Simulation summary

Q: What does r²SCAN give for Tm$_5$Ir$_4$Si$_{10}$ (space group P4/mbm, No. 127)?
A: The mean Bader basin volume (Tm) is 14.6 Å³, the mean Bader basin volume (Ir) is 23.9 Å³ and the mean Bader basin volume (Si) is 16.1 Å³.

Task: estimate the r²SCAN result for TaNb$_2$Mo$_3$ (space group P4/mmm, No. 123).
Answer: interband ε2 (0.5 eV) 52, interband ε2 (0.75 eV) 33, interband ε2 (1 eV) 28, interband ε2 (1.25 eV) 29, interband ε2 (1.5 eV) 25 and interband ε2 (2 eV) 18

Task: estimate the r²SCAN result for Sr$_2$YAgS$_4$ (space group P2/m, No. 10).
Answer: elastic constant (C44) 24.1 GPa, elastic constant (C55) 29.1 GPa, elastic constant (C66) 34.8 GPa, elastic constant (C15) -6.2 GPa, elastic constant (C25) 2.1 GPa and elastic constant (C35) 2.2 GPa

Task: estimate the r²SCAN result for Sc$_3$Au$_2$Zn (space group P4/mmm, No. 123).
Answer: mean Bader charge (Sc) 1.59 e, mean Bader charge (Au) -1.73 e and mean Bader charge (Zn) -1.31 e

Task: estimate the r²SCAN result for Ca2InSnN (space group P4/mmm).
Answer: interband ε2 (3 eV) 8.7 and interband ε2 (5 eV) 6.2

Task: estimate the r²SCAN result for CrPd$_6$Bi (space group P4/mmm, No. 123).
Answer: computed band gap 0.00 eV

Task: estimate the r²SCAN result for KNa$_2$BO$_3$ (space group Pmmn, No. 59).
Answer: nearest neighbours (B–O) 1.38 Å, nearest neighbours (Na–O) 2.29 Å and nearest neighbours (K–O) 2.80 Å

Q: What does r²SCAN give for Hf$_4$CuGa (space group P4/mcc, No. 124)?
A: The states at the Fermi level per eV per atom of its element (Hf 5d) is 1.26, the states at the Fermi level per eV per atom of its element (Cu 3d) is 0.13, the states at the Fermi level per eV per atom of its element (Ga 4s) is 0.051 and the states at the Fermi level per eV per atom of its element (Ga 4p) is 0.34.

Task: estimate the r2SCAN + SOC result for In2TeO6 (space group P42/mnm).
Answer: r2SCAN gap with the coupling 1.37 eV

Q: What does r²SCAN give for Sr$_2$AmO$_4$ (space group Pbam, No. 55)?
A: The energy of formation is -3.08 eV/atom.

Q: What does r²SCAN give for YScIr$_2$Ge$_4$ (space group Immm, No. 71)?
A: The shear modulus is 57.3 GPa, the Young's modulus is 151 GPa, the Poisson ratio is 0.32, the density is 9.20 g/cm³, the hydrostatic bulk modulus is 137 GPa and the universal anisotropy index is 0.52.

Q: What does r²SCAN give for Y$_2$Zn$_2$Te (space group R-3m, No. 166)?
A: The field gradient Vzz (Y) is -1.60 ×10²¹ V/m², the field gradient's asymmetry (Y) is 0.00, the field gradient Vzz (Zn) is 3.59 ×10²¹ V/m², the field gradient's asymmetry (Zn) is 0.00, the quadrupole coupling size (Zn) is 10.6 MHz and the highest NQR line (Zn) is 3.18 MHz.